{"formula": "tetragonal Hf5Bi4 intermetallic", "sg": "I4/m", "xc": "DFT (r2SCAN)", "rigidity modulus [GPa]": 22, "Young's modulus E [GPa]": 58}
{"formula": "monoclinic zirconium selenide (ZrSe3)", "sg": "P2_1/m", "xc": "TASK", "computed TASK lowest direct band gap minus fundamental band gap [eV]": 0.29}
{"formula": "delafossite CuFeO2", "sg": "R-3m", "xc": "Boltzmann equation in the hybrid HSE06", "relative coherence contribution to the lattice thermal conductivity at 300 K (HSE06) [%]": 0.74, "mean relative phonon linewidth at 300 K (HSE06) [%]": 1.9}
{"formula": "KCu4As2", "sg": "R-3m", "xc": "r²SCAN+rVV10", "rigidity modulus [GPa]": 23, "Young's modulus E [GPa]": 63}
{"formula": "orthorhombic tungsten nickel boride (W2NiB2)", "sg": "Immm", "xc": "DFT (r2SCAN)", "ρλ [10⁻¹⁶ Ω m²]": 17.7, "best-axis ρλ product [10⁻¹⁶ Ω m²]": 17.4, "highest ρλ among the transport axes [10⁻¹⁶ Ω m²]": 18.2, "current spin polarization P (majority minus minority) [%]": 0.00}
{"formula": "monoclinic scandium platinum germanide (Sc2PtGe)", "sg": "P2_1/m", "xc": "DFT (r2SCAN)", "width of the spectral range with hyperbolic behavior [eV]": 0.00, "C*": 8, "color coordinate L*": 77, "a* value": -1, "CIELAB yellow-blue coordinate b*": 7, "smallest principal plasma frequency ħω_p [eV]": 0.81}
{"formula": "monoclinic rubidium copper oxide (Rb3CuO2)", "sg": "P2_1/c", "xc": "Boltzmann equation in r²SCAN+U", "wave-like tunneling fraction of the lattice thermal conductivity at 300 K from the Boltzmann transport equation with r2SCAN+U [%]": 37.63, "lattice thermal conductivity anisotropy κ_max/κ_min at 300 K (r2SCAN+U, BTE)": 1.24, "smallest principal value of the lattice thermal conductivity tensor at 300 K from the Boltzmann transport equation with r²SCAN+U [W/(m·K)]": 0.70, "r2SCAN+U BTE mode-averaged phonon linewidth normalized by frequency at 300 K [%]": 7.68, "r2SCAN+U direction-averaged lattice thermal conductivity κ_L at 300 K [W/(m·K)]": 0.769}
{"formula": "PdS", "sg": "P42/mmc", "xc": "r²SCAN, with independent particles", "k (film, λ = 365 nm)": 2.38, "n_film(365 nm)": 2.36}
{"formula": "Ag2ZnGeTeS3", "sg": "Cm", "case": "(001) surface", "xc": "DFT (r2SCAN)", "remark": "may be polar", "surface energy σ [J m-2]": 0.84}
{"formula": "tetragonal Cu2GaBS4", "sg": "I-4", "case": "temperature: 300", "xc": "hybrid DFT (HSE06)", "c-axis lattice thermal conductivity at 300 K from the Boltzmann transport equation with HSE06 [W/(m·K)]": 6.15}
{"formula": "hexagonal manganese tin germanide (Mn3Sn2Ge)", "sg": "P6/mmm", "xc": "DFT (r2SCAN)", "volume per atom [A^3/atom]": 18.0}
{"formula": "ReP3", "sg": "Pnma", "xc": "hybrid DFT (HSE06)", "computed energy band gap [eV]": 0.55}